DFT results

1. free-standing Hf0.5Zr0.5O2 slab (parent phase: monoclinic P21/c, orientation: (-111), cation layers: 5), alternating Hf/Zr layers, coverage of 4 HF per 44 Å² surface cell on each side: one-shot HSE06 on r2SCAN+rVV10 orbitals and geometries (remark: not checked against measurements; sensitive to the arrangement of H; the k-mesh can miss a band edge) electron affinity (E_vac − bulk E_C), higher-E_vac face 2.07 eV, electron affinity χ of the lower-E_vac face, referenced to the bulk conduction band minimum 1.97 eV
2. slab model of the orthorhombic Pca21 ZrO2 (111) surface (free-standing, 5 cation layers), polarization along c, H2O adsorbed on both sides, 6 per side per 46 Å² surface cell: r2SCAN+rVV10 (remark: not checked against measurements; some molecules are loosely bound and turn easily; sensitive to the arrangement of H; the k-mesh can miss a band edge) E_vac − E_CBM(bulk) at the positive polar face 0.69 eV, E_vac − E_CBM(bulk) at the negative polar face 3.44 eV
3. slab model of the orthorhombic Pca21 HfO2 (010) surface (free-standing, 6 cation layers), polar axis along c, under +3% biaxial strain, clean surfaces: r2SCAN+rVV10 (remark: not checked against measurements; it may have no barrier to the lower form; only metastable; the k-mesh can miss a band edge) electron affinity from the bulk CBM, averaged over both surfaces 3.22 eV